Calculated properties

When InAu (R-3m, #166) is calculated with GGA-PBE (remark: doubtful: it includes the strain energy of another functional's geometry), the formation energy is -0.14 eV atom⁻¹. Experiment gives InAu (phase not stated) a formation enthalpy of -10.8 kcal/mol (298.15 K).
We ran r²SCAN on monoclinic potassium hexachlorotellurate and found that its formation energy is -1.45 eV atom⁻¹.
We ran MACE-MPA-0 (machine-learned potential) on NbW₂MoC₄ (Pmm2, #25) and found that its formation energy is -0.13 eV atom⁻¹.
When Rb2VWO6 (P4/mmm) is calculated with PBE+U, the formation energy is -2.16 eV atom⁻¹.
We ran GGA-PBE on an atomically thin sheet of ReWNbS₆ and found that its formation energy is -0.86 eV atom⁻¹.
When ordered Sn₀.₁₂₅Si₀.₃₇₅Ge₀.₅ (Amm2, #38) is calculated with GGA-PBE, the formation energy is 0.07 eV atom⁻¹.
We ran LDA on SnGe₂SeTe₂ (P-3m1, #164) and found that its formation energy is -0.19 eV atom⁻¹.
We ran r²SCAN on monoclinic HfO2 (P21/c) (remark: doubtful: it includes the strain energy of another functional's geometry) and found that its formation energy is -3.80 eV atom⁻¹. As measured, it has a formation enthalpy of -1140 kJ/mol (monoclinic, 298 K).
We ran MACE-MPA-0 (machine-learned potential) on Pb3HfTi2O9 (Cmmm) and found that its formation energy is -2.52 eV atom⁻¹.
When K2CaSiO4 (I-42m) is calculated with r²SCAN+rVV10 (remark: doubtful: it includes the strain energy of another functional's geometry), the formation energy is -2.59 eV atom⁻¹.
When yttrium orthoaluminate (P3m1, #156) is calculated with GGA-PBE, the formation energy is -2.98 eV atom⁻¹. Experimentally, YAlO3 (perovskite, Pnma) has a formation enthalpy of -1813.4 kJ/mol (298 K).
We ran MACE-MPA-0 (machine-learned potential) on Co₈Nb₃Ti (P-4m2, #115) and found that its formation energy is -0.19 eV atom⁻¹.
When MoTiZr₂Si₈ (P2, #3) is calculated with MACE-MPA-0 (machine-learned potential), the formation energy is -0.49 eV atom⁻¹.
We ran LDA on SnCdO₂ (P4mm, #99) and found that its formation energy is -1.22 eV atom⁻¹.
When BiPb₂InO₆ (Fm-3m, #225) is calculated with BLYP (remark: doubtful: it includes the strain energy of another functional's geometry), the formation energy is -0.93 eV atom⁻¹.
We ran r²SCAN+D3(BJ) on ordered ReSe₀.₇₅Te₁.₂₅ (Pm, #6) and found that its formation energy is -0.08 eV atom⁻¹.
We ran GGA-PBE on HfSnSi2O8 (I-4m2) and found that its formation energy is -2.64 eV atom⁻¹.
We ran PET-MAD-S 1.6 (machine-learned potential) on Li2CuAs (Fm-3m) and found that its formation energy is -0.35 eV atom⁻¹.
When SnAlCo₃S₂ (R-3m, #166) is calculated with GGA-PBEsol, the formation energy is -0.50 eV atom⁻¹.
When Sc4AsN3 (Cm) is calculated with PET-MAD-S 1.6 (machine-learned potential), the formation energy is -1.65 eV atom⁻¹.
When AlIn2GaO6 (R3) is calculated with r²SCAN, the formation energy is -2.19 eV atom⁻¹.
When PtCoB2 (P21/m) is calculated with GGA-PBEsol (remark: doubtful: it includes the strain energy of another functional's geometry), the formation energy is -0.13 eV atom⁻¹.
We ran GGA-PBEsol on NiPdSi (F-43m, #216) and found that its formation energy is -0.19 eV atom⁻¹.
We ran PET-OMat-S (machine-learned potential) on Al₅Ni₂IrRu (Pmm2, #25) and found that its formation energy is -0.27 eV atom⁻¹.
When ScTaO4 (P21/c) is calculated with r²SCAN+rVV10 (remark: doubtful: it includes the strain energy of another functional's geometry), the formation energy is -3.54 eV atom⁻¹.
When ordered La₅Ge₁.₅Si₁.₅ (P-62m, #189) is calculated with MACE-MPA-0 (machine-learned potential), the formation energy is -0.64 eV atom⁻¹.
When tantalum diboride (P6₃/mmc, #194) is calculated with GGA-PBE, the formation energy is -0.66 eV atom⁻¹. Experimentally, TaB2 (hexagonal, P6/mmm) has a formation enthalpy of -209.3 kJ/mol, or -0.7231 eV/atom.
When Ti₂WHfSi₄ (Pm, #6) is calculated with GGA-PBEsol, the formation energy is -0.64 eV atom⁻¹.
We ran PET-OMat-S (machine-learned potential) on Pt₆Ge₂Si (P-6, #174) and found that its formation energy is -0.44 eV atom⁻¹.
When Ga2PN (P-4m2) is calculated with GGA-PBEsol, the formation energy is -0.23 eV atom⁻¹.
When SnHf₃C₂ (P-3m1, #164) is calculated with PET-OMat-S (machine-learned potential), the formation energy is 0.12 eV atom⁻¹.
We ran PET-MAD-S 1.6 (machine-learned potential) on ordered Ge₀.₅Sn₂.₅C (R3m, #160) and found that its formation energy is 0.59 eV atom⁻¹.